AcHg2In [Fm-3m]
functional: Meep, on r2SCAN+rVV10
wire-grid PER at 365 nm: 27.7 dB
pass-axis transmittance of the wire grid at 365 nm: 71 %

LiCoSbO4 [Imma]
functional: r2SCAN+U+rVV10
formation energy: -1.7 eV per atom